formula & theory & remark & result \\
\hline
individual Pd atom on an uncovered NiAl(110) substrate & transition-state theory on rev-vdW-DF2 with r2SCAN+rVV10's prefactor & the same calculation in r2SCAN+rVV10 missed its lab check on barriers & rate per path of hopping in the easiest direction (25 °C) 3.7e+06 s⁻¹; rate per path of hopping in the easiest direction (100 °C) 5.3e+07 s⁻¹; rate per path of hopping in the easiest direction (250 °C) 1.1e+09 s⁻¹; rate per path of hopping in the easiest direction (400 °C) 6e+09 s⁻¹ \\
single fluorine atom on the (110) face of aluminum & transition-state theory on r2SCAN+rVV10 & this method missed its lab check on barriers & rate per path of hopping in the easiest direction (25 °C) 2.3e+08 s⁻¹; rate per path of hopping in the easiest direction (100 °C) 1.5e+09 s⁻¹; rate per path of hopping in the easiest direction (250 °C) 1.3e+10 s⁻¹; rate per path of hopping in the easiest direction (400 °C) 4.2e+10 s⁻¹ \\
a single Ru adatom on Pt(111) under 1.5% of biaxial tension & transition-state theory on RPBE with PBEsol's prefactor & not checked against measurements & rate per path of hopping in the easiest direction (25 °C) 8.7e+06 s⁻¹; rate per path of hopping in the easiest direction (100 °C) 1.2e+08 s⁻¹; rate per path of hopping in the easiest direction (250 °C) 2.4e+09 s⁻¹; rate per path of hopping in the easiest direction (400 °C) 1.3e+10 s⁻¹ \\
single chromium atom on the (10-10) face of ruthenium & transition-state theory on RPBE with PBEsol's prefactor & the same calculation in r2SCAN+rVV10 missed its lab check on barriers; the slab's magnetism may be an artefact & rate per path of hopping in the easiest direction (25 °C) 1.2e+10 s⁻¹; rate per path of hopping in the easiest direction (100 °C) 3.9e+10 s⁻¹; rate per path of hopping in the easiest direction (250 °C) 1.5e+11 s⁻¹ \\
lone Ta adatom on 1.5% biaxially compressed Au(111) & transition-state theory on RPBE & not checked against measurements; a lower route may have been missed; a lower site may have been missed; the adatom is metastable, as it's lower once it enters or rearranges the surface; the prefactor is assumed, and may be tenfold off; only a scale, as the barrier is under 3 kT & rate per path of hopping in the easiest direction (25 °C) 7.6e+11 s⁻¹; rate per path of hopping in the easiest direction (100 °C) 1.5e+12 s⁻¹; rate per path of hopping in the easiest direction (250 °C) 3.3e+12 s⁻¹; rate per path of hopping in the easiest direction (400 °C) 5.5e+12 s⁻¹ \\
single cobalt atom on the (110) face of silver & transition-state theory on RPBE with r2SCAN+rVV10's prefactor & the same calculation in r2SCAN+rVV10 missed its lab check on barriers; the adatom is metastable, as it's lower once it enters or rearranges the surface & rate per path of hopping in the easiest direction (25 °C) 5.9e+07 s⁻¹; rate per path of hopping in the easiest direction (100 °C) 5e+08 s⁻¹; rate per path of hopping in the easiest direction (250 °C) 5.7e+09 s⁻¹; rate per path of hopping in the easiest direction (400 °C) 2.2e+10 s⁻¹ \\
a single Zn adatom on Cu(100) & transition-state theory on r2SCAN+rVV10 & this method missed its lab check on barriers & rate per path of hopping in the easiest direction (25 °C) 1.3e+06 s⁻¹; rate per path of hopping in the easiest direction (100 °C) 2.5e+07 s⁻¹; rate per path of hopping in the easiest direction (250 °C) 7.6e+08 s⁻¹; rate per path of hopping in the easiest direction (400 °C) 5.1e+09 s⁻¹ \\
a single Nb adatom on Rh(110) & transition-state theory on RPBE with PBEsol's prefactor & the same calculation in r2SCAN+rVV10 missed its lab check on barriers; the adatom is metastable, as it's lower once it enters or rearranges the surface & rate per path of hopping in the easiest direction (25 °C) 7.2e+07 s⁻¹; rate per path of hopping in the easiest direction (100 °C) 5.5e+08 s⁻¹; rate per path of hopping in the easiest direction (250 °C) 5.5e+09 s⁻¹; rate per path of hopping in the easiest direction (400 °C) 2e+10 s⁻¹ \\
single fluorine atom on the (0001) face of rhenium & transition-state theory on r2SCAN+rVV10 & this method missed its lab check on barriers; a lower route may have been missed & rate per path of hopping in the easiest direction (25 °C) 6.6e+07 s⁻¹; rate per path of hopping in the easiest direction (100 °C) 7.4e+08 s⁻¹; rate per path of hopping in the easiest direction (250 °C) 1.2e+10 s⁻¹; rate per path of hopping in the easiest direction (400 °C) 5.4e+10 s⁻¹ \\